DFT results

Q: What does PET-MAD-S 1.6+D3(BJ) (machine-learned potential) give for ordered AtBr₀.₅Cl₂.₅ [No. 8]?
A: The bulk modulus B is 12 GPa.